Computed values

crystal, case, theory, remark, "segregation energy at the most favorable site relative to the corresponding bulk CoSi2 site, negative if segregating [eV]"
Ti at the Co site of the Σ5 (310) symmetric tilt grain boundary about [001] in fluorite CoSi2, 1.12 solutes per nm² of boundary, RPBE, "not checked against measurements; a lower structure may exist; a lower, rearranged form isn't counted", -1.77